At the DFT-PBE level, ZrNbNi₄Si₄ [No. 65] shows a DOS near EF (about ±0.2 eV) of 0.612 states/eV per atom. According to DFT-PBE, fcc Rh (under 5 GPa) has a DOS near EF (about ±0.2 eV) of 1.326 states/eV per atom and a Fermi velocity averaged over the Fermi surface of 6.006 10⁵ m/s. According to DFT-r2SCAN, CoGe [No. 221] (lattice parameters set to CoFe values) has a DOS near EF (about ±0.2 eV) of 0.217 states/eV per atom, a Fermi velocity averaged over the Fermi surface of 8.104 10⁵ m/s, a spin polarisation in the vicinity of the Fermi level of 27.92 % and a maximum local spin moment of 0.953 μB. At the DFT (LDA) level, PbCdLi₂ [No. 187] shows a DOS near EF (about ±0.2 eV) of 0.464 states/eV per atom and a Fermi velocity averaged over the Fermi surface of 8.610 10⁵ m/s. According to DFT (LDA), Fe2Co [Fmmm] (-1.5% biaxial strain in the (010) plane) has a DOS near EF (about ±0.2 eV) of 0.657 states/eV per atom, a Fermi velocity averaged over the Fermi surface of 4.005 10⁵ m/s, a spin polarisation in the vicinity of the Fermi level of -41.07 % and a maximum local spin moment of 2.534 μB. At the DFT (LDA) level, CrWP₂Cl₂ [No. 187] (under 1 GPa) shows a DOS near EF (about ±0.2 eV) of 0.812 states/eV per atom. According to WC, In₃Ni₂ [No. 164] (+1.5% (112̄0) biaxial strain) has a DOS near EF (about ±0.2 eV) of 0.330 states/eV per atom. According to DFT (LDA), TaHf2C3 [P-3m1] (on the lattice of TaNb2C3) has a DOS near EF (about ±0.2 eV) of 0.230 states/eV per atom.